First-principles data

At the r2SCAN+rVV10 shifted to the HSE06 gap level, Na2TbAcSe4 (space group P2/m) shows a long-wavelength index of refraction of 2.33, an ε_inf of 5.42, a n(589 nm) of 2.48, a long-wavelength birefringence of 0.120, a birefringence at 589 nm of 0.157 and a reciprocal dispersive power of 11.
According to r2SCAN+rVV10 shifted to the HSE06 gap, Li4AuI5 (space group R3m) has a long-wavelength index of refraction of 1.97, an ε_inf of 3.86, a n(589 nm) of 2.16, a long-wavelength birefringence of 0.057, a birefringence at 589 nm of 0.243 and a direct absorption onset at α = 1 μm⁻¹ of 2.18 eV.
According to r2SCAN+U shifted to the HSE06 gap, BaNiMo2O8 (space group R-3) has a long-wavelength index of refraction of 2.05, an ε_inf of 4.21, a n(589 nm) of 2.11, a long-wavelength birefringence of 0.062, a birefringence at 589 nm of 0.068 and a reciprocal dispersive power of 28.
According to r2SCAN shifted to the HSE06 gap, perovskite SmRhO3 has a long-wavelength index of refraction of 2.62, an ε_inf of 6.89, a n(589 nm) of 2.88, a long-wavelength birefringence of 0.128, a birefringence at 589 nm of 0.189 and a direct absorption onset at α = 1 μm⁻¹ of 2.66 eV.